Calculated properties

1. LiRuGa2 in Fm-3m: PET-OMAD-S (machine-learned potential) formation energy -0.34 eV/atom
2. CsW$_2$P$_2$ in I4/mmm, tetragonal: MACE-MPA-0 (machine-learned potential) formation energy -0.18 eV/atom
3. CaIn2Sn in P4/mmm: DFT-PBEsol formation energy -0.41 eV/atom
4. Ag$_4$In in P$\bar{6}$m2, hexagonal: PBE+D3(BJ) (remark: doubtful: it includes the strain energy of another functional's geometry) formation energy 0.04 eV/atom
5. Pb$_2$BiTaO$_6$ in P4/mmm, tetragonal: DFT-PBE formation energy -1.52 eV/atom
6. Cd$_2$PbGeAs$_4$ in I$\bar{4}$, tetragonal: DFT-r2SCAN formation energy -0.11 eV/atom
7. Mg$_3$CdZn$_2$S$_6$ in P3m1, trigonal: DFT-r2SCAN (remark: doubtful: it includes the strain energy of another functional's geometry) formation energy -1.29 eV/atom
8. TaIrCo$_2$ in P4/mmm, tetragonal: DFT-r2SCAN formation energy -0.31 eV/atom
9. In$_2$Al$_2$O$_3$S$_3$ in R3, rhombohedral: DFT-PBE formation energy -1.25 eV/atom
10. Pb$_4$As$_2$O in I4/mmm, tetragonal: DFT-PBEsol formation energy -0.18 eV/atom
11. MgCdTe2 in Cm: DFT-PBE formation energy -0.67 eV/atom
12. Pd$_2$AgSn$_2$ in P3m1, trigonal: DFT-PBEsol formation energy -0.40 eV/atom
13. LaZrTaO6 in P312: DFT-PBEsol (remark: doubtful: it includes the strain energy of another functional's geometry) formation energy -3.33 eV/atom
14. NaCl-type HgTe: DFT-PBE formation energy -0.22 eV/atom; vs measured: HgTe (F-43m): formation enthalpy -33.9 kJ/mol (298 K)
15. ordered Nb$_{0.8}$Ta$_{0.2}$N in I4/mmm, tetragonal: MACE-MPA-0 (machine-learned potential) formation energy -0.96 eV/atom
16. AuBi in P3m1, trigonal: PET-OMAD-S (machine-learned potential) formation energy 0.14 eV/atom
17. Ti$_3$VSi$_4$ in Pm, monoclinic: r²SCAN+rVV10 (remark: doubtful: it includes the strain energy of another functional's geometry) formation energy -0.71 eV/atom
18. Hf$_3$S$_4$Se$_2$ in P$\bar{3}$m1, trigonal, P$\bar{3}$m1 site ordering, fraction of unlike pairs = 17%: vdW-DF-cx (remark: doubtful: it includes the strain energy of another functional's geometry) formation energy -1.61 eV/atom
19. PbMgSeTe in P3m1, trigonal: PET-MAD-S 1.6 (machine-learned potential) formation energy -0.78 eV/atom
20. Zr$_2$GeSiO$_8$ in Cmmm, orthorhombic: MACE-MPA-0 (machine-learned potential) formation energy -2.76 eV/atom
21. Co$_2$HfPt$_2$ in I4/mmm, tetragonal: PET-OMat-S (machine-learned potential) formation energy -0.38 eV/atom
22. Ag$_2$FeAs$_2$O$_7$ in Imma, orthorhombic: PBE+U formation energy -1.33 eV/atom
23. InGaS3 in I4/mcm: MACE-MPA-0 (machine-learned potential) formation energy -0.14 eV/atom
24. Co$_2$PtNi$_5$ in P4/mmm, tetragonal: AM05 formation energy -0.01 eV/atom
25. CoPtCu2Al8 in C222: MACE-MPA-0 (machine-learned potential) formation energy -0.39 eV/atom
26. AuAlSSe in Cc, monoclinic: revPBE (remark: doubtful: it includes the strain energy of another functional's geometry) formation energy -0.58 eV/atom
27. Pt$_4$Ni$_2$Ge$_3$ in Amm2, orthorhombic: DFT (LDA) formation energy -0.28 eV/atom
28. GeHf2N4 in Pm: PET-OMAD-S (machine-learned potential) formation energy -1.07 eV/atom
29. In$_5$NAs$_4$ in I$\bar{4}$m2, tetragonal: DFT-r2SCAN formation energy -0.22 eV/atom
30. SnCd$_2$S$_3$ in I4/mmm, tetragonal: DFT-PBEsol formation energy -0.49 eV/atom
31. BiGe$_2$SbS$_5$, two-dimensional (2D) nanosheet: DFT-r2SCAN formation energy -0.24 eV/atom
32. HfTiVN$_3$ in P$\bar{3}$m1, trigonal: PET-OMAD-S (machine-learned potential) formation energy -1.65 eV/atom